1. half-Heusler HfRhAs (F-43m): GAM electron effective mass m* 0.16 m_0
2. Mg2PbS3 (P-3m1): PBEsol+D3(BJ) electron effective mass m* 0.37 m_0